DFT results

We ran harmonic transition-state theory on rev-vdW-DF2 on SiI₃N(CH₃)₂* → SiI₂N(CH₃)₂* + I* on the Mo/Si-terminated (110) surface of tetragonal MoSi₂ (remark: this method missed its lab check on barriers; an adsorbate has partly split; only an estimate, as no saddle converged; further bonds break past the saddle) and found that its log10(k_rev/s⁻¹) at 300 °C, per site at unit coverages is 1.1.

We ran harmonic transition-state theory on rev-vdW-DF2 on the reaction SiHI2* → SiI2* + H* on Si-terminated Mo3Si(110) precovered with 14.8 N per nm² (1.35 nm² cell) (remark: this method missed its lab check on clean surfaces' barriers; the surface itself rearranges; the layer rearranges into a lower form than its reference; the layer has a lower arrangement that the search missed; counts from the reactant's rearranged layer; the top may be too high, as its layer is in a higher form than the reactant's; may include a further rebuilding of the surface; the products may have a lower form, or attract) and found that its log10(k_rev/s⁻¹) at 300 °C, per site at unit coverages is 11.8.

We ran harmonic transition-state theory on RPBE//rev-vdW-DF2 on the surface reaction SiH₂Cl₂_ad → SiH₂Cl_ad + Cl_ad on Si-terminated TaSi₂(101̄2) in the presence of 7.9 coadsorbed Br per nm² (1.53 nm² of surface per periodic cell) (remark: the surface itself rearranges; the layer rearranges into a lower form than its reference; the layer rearranges into a higher form than its reference, and a lower one may exist; an adsorbed state may be short-lived; the layer has a lower arrangement that the search missed; may include a further rebuilding of the surface; only an estimate, as no saddle converged) and found that its log10(k_rev/s⁻¹) at 300 °C, per site at unit coverages is -0.3.

When the reaction Ru(cyclo[CH2CHCHCHCHCH])(CO)3* → Ru(CO)3* + cyclo[CH2CHCHCHCHCH]* on Al/Ru-terminated RuAl(110) is calculated with harmonic transition-state theory on rev-vdW-DF2 (remark: this method missed its lab check on barriers; an earlier saddle may be higher), the log10(k_rev/s⁻¹) at 300 °C, per site at unit coverages is 5.5.